formula & symmetry & system & theory & remark & result \\
\hline
single Se atom on free-standing graphene, V6 pore, 6 rim C–H terminations (one H per rim atom) & - & - & r²SCAN+rVV10 & barely checked against measurements & energy required to remove the atom from its most stable site to the free-atom state 0.95 eV \\
single Ag adatom on free-standing pristine monolayer 1H-MoS$_2$ under 2% biaxial tensile strain & - & - & rev-vdW-DF2 on r²SCAN+rVV10 geometries & the same calculation in r2SCAN+rVV10 missed its lab check & −ΔE$_{ads}$ at the most stable site, relative to the free atom 0.67 eV \\
one Nb atom on free-standing monolayer 1H-WSe2 with two neighbouring Se vacancies in the upper face & - & - & r²SCAN+rVV10 & this method missed its lab check & −ΔE$_{ads}$ at the most stable site, relative to the free atom 5.95 eV; adsorption energy at the most stable site relative to bulk Nb, negative if more stable than the bulk 0.81 eV; energy relative to an adatom on the pristine sheet at its deepest site -4.25 eV \\
RuAl & Pm-3m & N-O pair (interstitial N and interstitial O), CsCl type structure, 108-site supercell, 3.02 Å apart, sharing no host neighbours, N beside 2 Al and 4 Ru, O beside 2 Al and 2 Ru & PBEsol on rescaled r²SCAN geometries & not checked against measurements; the interaction reaches far, so further shells and periodic images may matter & binding energy E$_b$ (positive values indicate an attractive interaction) -0.344 eV \\
one Sc atom on free-standing graphene with a 555-777 divacancy & - & - & rev-vdW-DF2 on r²SCAN+rVV10 geometries & the same calculation in r2SCAN+rVV10 missed its lab check & −ΔE$_{ads}$ at the most stable site, relative to the free atom 3.65 eV; relative energy of the permeation transition state (reference: isolated atom) 1.37 eV; energy relative to an adatom on the pristine sheet at its deepest site -2.10 eV; transition-state energy for passing through the sheet, relative to an adatom on the pristine sheet 2.92 eV \\
Cu & Fm$\bar{3}$m & substitutional Co-Ti pair (both on Cu sites), AFM pair configuration, d = 2.48 Å vs 2.53 Å on the ideal lattice, 4 host neighbors in common, 108-site cell & RPBE on rescaled r²SCAN geometries & the same calculation in r2SCAN missed its lab check on indium's pairs in Cu and Ag; the functionals find different magnetic states & binding energy E$_b$ (positive values indicate an attractive interaction) 0.385 eV \\
Ru & P6$_3$/mmc & H-N interstitial pair, 96 atoms in the defect-free supercell & RPBE on rescaled r²SCAN geometries & not checked against measurements & E$_b$ of the most stable configuration found (E$_b$ > 0 for attraction) 0.012 eV \\
single Ti adatom on free-standing pristine monolayer 1H-MoS$_2$ under 4% biaxial tensile strain & - & - & r²SCAN+rVV10 & this method missed its lab check & −ΔE$_{ads}$ at the most stable site, relative to the free atom 3.08 eV; adsorption energy at the most stable site relative to bulk Ti, negative if more stable than the bulk 1.79 eV \\
one Cl atom on freestanding graphene with a 21.8° 5-7 tilt boundary & - & - & rev-vdW-DF2 on r²SCAN+rVV10 geometries & barely checked against measurements; a lower site may be missing & energy required to remove the atom from its most stable site to the free-atom state 1.18 eV; E(adsorbed) − E(sheet) − ½E(Cl$_2$), deepest site 0.24 eV; deepest-site energy referenced to an adatom on the defect-free sheet -0.11 eV \\
one H atom on free-standing monolayer h-BN with a single B vacancy whose 3 rim atoms are replaced by O & - & - & rev-vdW-DF2 on r²SCAN+rVV10 geometries & barely checked against measurements & energy required to remove the atom from its most stable site to the free-atom state 0.08 eV; E(adsorbed) − E(sheet) − ½E(H$_2$), deepest site 2.35 eV; deepest-site energy referenced to an adatom on the defect-free sheet 0.00 eV \\
Al & Fm$\bar{3}$m & substitutional-interstitial Cu-N pair (Cu on the Al site), cell with 108 lattice sites, defect–defect distance 4.36 Å, 1 bridging host atom, N 4-fold coordinated to Al & PBEsol on rescaled r²SCAN geometries & not checked against measurements; may not be converged with the k-mesh & binding energy E$_b$ (positive values indicate an attractive interaction) -0.001 eV \\
single Ga atom on freestanding h-BN monolayer with a 21.8° tilt grain boundary of pentagon-heptagon (5-7) pairs containing N-N bonds & - & - & rev-vdW-DF2 on r²SCAN+rVV10 geometries & the same calculation in r2SCAN+rVV10 missed its lab check & −ΔE$_{ads}$ at the most stable site, relative to the free atom 0.62 eV; relative energy of the permeation transition state (reference: isolated atom) 1.95 eV; energy relative to an adatom on the pristine sheet at its deepest site -0.31 eV; transition-state energy for passing through the sheet, relative to an adatom on the pristine sheet 2.26 eV \\
one Cd atom on suspended single-layer 1H-WSe$_2$ with one O substituting for Se on the upper side & - & - & r²SCAN+rVV10 & this method missed its lab check & −ΔE$_{ads}$ at the most stable site, relative to the free atom 0.45 eV; relative energy of the permeation transition state (reference: isolated atom) 5.26 eV; adsorption energy at the most stable site relative to bulk Cd, negative if more stable than the bulk 0.88 eV; energy relative to bulk Cd at the transition state for passing through 6.59 eV; energy relative to an adatom on the pristine sheet at its deepest site -0.22 eV; transition-state energy for passing through the sheet, relative to an adatom on the pristine sheet 5.49 eV \\
Mo & Im$\bar{3}$m & C-H interstitial pair, 108-site cell, pair separation 2.05 Å, 3 common host neighbours, C with 6 and H with 4 Mo neighbours & PBEsol on rescaled r²SCAN geometries & not checked against measurements; the interaction reaches far, so further shells and periodic images may matter & binding energy E$_b$ (positive values indicate an attractive interaction) -0.285 eV \\
free-standing monolayer 1H-MoS$_2$ at 4% biaxial tension with two S vacancies, one in each face and as close as possible, plus one adsorbed In atom & - & - & HSE06+rVV10 on r²SCAN+rVV10 geometries & the same calculation in r2SCAN+rVV10 missed its lab check & −ΔE$_{ads}$ at the most stable site, relative to the free atom 3.12 eV; energy relative to an adatom on the pristine sheet at its deepest site -0.93 eV \\
Ir & Fm-3m & C-F pair (interstitial C and F off-centre on a vacant Ir site), 108-site supercell, 3.89 Å apart, sharing no host neighbours, C beside 6 Ir, F beside 3 Ir & PBEsol on rescaled r²SCAN geometries & not checked against measurements; may include binding to the vacancy beside F; the interaction reaches far, so further shells and periodic images may matter & binding energy E$_b$ (positive values indicate an attractive interaction) 0.427 eV \\
one H atom on free-standing graphene with a trivacancy & - & - & r²SCAN+rVV10 & barely checked against measurements & energy required to remove the atom from its most stable site to the free-atom state 4.92 eV; E(adsorbed) − E(sheet) − ½E(H$_2$), deepest site -2.59 eV; deepest-site energy referenced to an adatom on the defect-free sheet -4.07 eV \\
one P atom on free-standing monolayer 1H-WSe$_2$ with a double Se vacancy spanning both faces at minimum separation & - & - & HSE06-D3(BJ) on r²SCAN+rVV10 geometries & barely checked against measurements & energy required to remove the atom from its most stable site to the free-atom state 5.20 eV; deepest-site energy referenced to an adatom on the defect-free sheet -4.68 eV \\
Ca adatom on free-standing 1H-WS$_2$ monolayer with a WS_6 vacancy, one W removed with all six nearest S & - & - & HSE06+rVV10 on r²SCAN+rVV10 geometries & the same calculation in r2SCAN+rVV10 missed its lab check; the empty opening is metastable & −ΔE$_{ads}$ at the most stable site, relative to the free atom 5.45 eV; relative energy of the permeation transition state (reference: isolated atom) -4.94 eV; energy relative to an adatom on the pristine sheet at its deepest site -4.49 eV; transition-state energy for passing through the sheet, relative to an adatom on the pristine sheet -3.98 eV \\
NiSi & Pnma & Al-C pair (Al on Si's site and C off-centre on a vacant Ni site), MnP type structure, 96-site supercell & DFT (r2SCAN) & not checked against measurements; may include binding to the vacancy beside C; the interaction reaches far, so further shells and periodic images may matter & E$_b$ of the most stable configuration found (E$_b$ > 0 for attraction) 0.290 eV \\
one phosphorus atom on free-standing monolayer hexagonal BN with a B monovacancy whose 3 surrounding atoms are replaced by O & - & - & rev-vdW-DF2 on r²SCAN+rVV10 geometries & barely checked against measurements & energy required to remove the atom from its most stable site to the free-atom state 0.17 eV; deepest-site energy referenced to an adatom on the defect-free sheet -0.01 eV \\
one Se atom on free-standing monolayer 1H-WS$_2$ with a double S vacancy spanning both faces at minimum separation & - & - & HSE06-D3(BJ) on r²SCAN+rVV10 geometries & barely checked against measurements & energy required to remove the atom from its most stable site to the free-atom state 5.59 eV; deepest-site energy referenced to an adatom on the defect-free sheet -4.13 eV \\
isolated Cd atom on substrate-free 1H-MoSe$_2$ single layer with two side-by-side through-thickness Se divacancies & - & - & RPBE on r²SCAN+rVV10 geometries & the same calculation in r2SCAN+rVV10 missed its lab check & −ΔE$_{ads}$ at the most stable site, relative to the free atom 0.07 eV; relative energy of the permeation transition state (reference: isolated atom) 0.13 eV; energy relative to an adatom on the pristine sheet at its deepest site -0.23 eV; transition-state energy for passing through the sheet, relative to an adatom on the pristine sheet -0.03 eV \\
intermetallic NiAl & Pm$\bar{3}$m & Ru-O complex (substitutional Ru and off-center substitutional O on two Ni sites), CsCl-type structure, 108-site supercell, pair separation 4.91 Å, lattice-site separation 4.05 Å, no shared host neighbors, O coordinated by 4 Al and 1 Ni & RPBE on rescaled r²SCAN geometries & not checked against measurements; may include binding to the vacancy beside O & binding energy E$_b$ (positive values indicate an attractive interaction) 0.044 eV \\